| formula | symmetry | method | remark | result |
|---|---|---|---|---|
| hexagonal LaMgSn | P6_3/mmc, hexagonal | r2SCAN | - | interband ε_2 at 0.5 eV 2.8; interband ε_2 at 0.75 eV 20; interband ε_2 at 1 eV 22; interband ε_2 at 1.25 eV 25; interband ε_2 at 1.5 eV 24; interband ε_2 at 2 eV 20 |
| tetragonal Zr2CuAu | P4mm, tetragonal | r2SCAN | metallic, and in good metals electrons carry most of the heat | B/G ratio 2.43; longitudinal acoustic velocity 4.53 km s⁻¹; shear sound velocity 2.34 km s⁻¹; Debye-averaged speed of sound 2.62 km s⁻¹; characteristic Debye temperature Θ 294 K; minimum lattice thermal conductivity κ_min 0.73 W m⁻¹ K⁻¹ |
| monoclinic Tl3PaNp2S6 | C2/m, monoclinic | HSE06 | - | theoretical energy gap for one spin direction 2.88 eV |
| orthorhombic Ta3NiB3 | Cmcm, orthorhombic | r2SCAN | - | Ta 5d projected DOS at the Fermi level (states/eV per Ta atom) 0.63; Ni 3d projected DOS at the Fermi level (states/eV per Ni atom) 0.88; B 2p projected DOS at the Fermi level (states/eV per B atom) 0.12 |